Computed values

According to DFT (r2SCAN), PbMgGa2N4 (I-42m) has an E_f of -0.28 eV per atom. At the the study of a defect (r2SCAN, against HSE06's band edges) level, an interstitial N atom in CoSbS (No. 198) shows a defect formation energy at mid-gap under the most favorable growth conditions of 3.73 eV and an energy to form the interstitial from its elemental reservoir at a mid-gap Fermi level of 2.70 eV.